Computed values

We ran DD-RSH-CAM on Br_Se in Cs₂NbSeCl₅ (space group I4mm, #107) (1 in 4) (remark: doubtful) and found that its calculated widest gap near the Fermi level is 3.504 eV.